First-principles data

gallium(II) sulfide (GaS) (R3m) by r2SCAN+rVV10 => electron effective mass m* 0.48 mₑ
Nd3Ti4O12 (Pnma) by r2SCAN+U => electron effective mass m* 2.20 mₑ
C9H15NO7 (P21) by r2SCAN+rVV10 => electron effective mass m* 3.00 mₑ
La2Ti2O7 (C2/m) by DFT-r2SCAN => electron effective mass m* 4.00 mₑ
InCrO4Cl (C2/m) by DFT-r2SCAN => electron effective mass m* 2.80 mₑ
lanthanum aluminum oxide (LaAlO3) (Imma) by DFT-r2SCAN => electron effective mass m* 0.66 mₑ
elpasolite Rb2KYF6 (Fm-3m) by DFT-r2SCAN => electron effective mass m* 0.54 mₑ
Ca2Al2Hf2O9 (Pbcn) by DFT-r2SCAN => electron effective mass m* 2.80 mₑ
LiGaZrCl6 (P-31c) by r2SCAN+rVV10 => electron effective mass m* 1.50 mₑ
Ag3NbO4 (C2/c) by DFT-r2SCAN => electron effective mass m* 1.80 mₑ
Gd3Sc5O12 (Ia-3d) by DFT-r2SCAN => electron effective mass m* 1.10 mₑ
VRhAs (Pnma) by DFT-r2SCAN => electron effective mass m* 0.87 mₑ
C11H12ClN (P21) by r2SCAN+rVV10 => electron effective mass m* 4.90 mₑ
LiMgBeH5 (C2/c) by DFT-r2SCAN => electron effective mass m* 0.51 mₑ
C13H12N4O7 (P-1) by r2SCAN+rVV10 => electron effective mass m* 7.50 mₑ
BaMgGe (P63/mmc) by DFT-r2SCAN => electron effective mass m* 0.25 mₑ
YIn(PO4)2 (I-4m2) by DFT-r2SCAN => electron effective mass m* 0.55 mₑ
C15H20Cl2N2Ru (P-1) by r2SCAN+rVV10 => electron effective mass m* 5.20 mₑ
Ra2Mn(OH)6 (P21/c) by r2SCAN+U => electron effective mass m* 0.38 mₑ
As2Te2O9 (Cc) by DFT-r2SCAN => electron effective mass m* 0.94 mₑ
manganese(II) arsenate (Mn3(AsO4)2) (P21/c) by r2SCAN+U => electron effective mass m* 0.41 mₑ
germanium(IV) sulfate (Ge(SO4)2) (C2/c) by r2SCAN+rVV10 => electron effective mass m* 0.97 mₑ
Fr4I3Cl (Cmmm) by r2SCAN+rVV10 => electron effective mass m* 0.33 mₑ
Cs3Ho2ScTe6 (C2/m) by r2SCAN+rVV10 => electron effective mass m* 0.52 mₑ